Computed values

1. monoclinic ZrO2 (space group P2_1/c), Cd-for-Zr substitution, μ_tot(q = 0) = 0 μB, μ_tot(q = -1) = 1 μB: HISS (remark: a lower electronic state was found; one charge is never the lowest (negative U); one vibration describes it poorly; such values missed their lab check) S (q = 0, from the q = -1 geometry) 36, effective mode energy in charge state 0, one-dimensional 0/-1 configuration coordinate 93 meV, effective mode energy in charge state -1, one-dimensional 0/-1 configuration coordinate 31 meV
2. 4H-SiC, pair made of an Al-for-Si substitution and a F interstitial, hexagonal Si site, spin moment 0 μB in charge state 0 and 1 μB in charge state -1, metastable in charge state 0: DFT-r2SCAN (remark: a lower electronic state was found; one charge is never the lowest (negative U); one vibration describes it poorly; such values missed their lab check) S (q = 0, from the q = -1 geometry) 41, effective mode energy in charge state 0, one-dimensional 0/-1 configuration coordinate 34 meV, effective mode energy in charge state -1, one-dimensional 0/-1 configuration coordinate 41 meV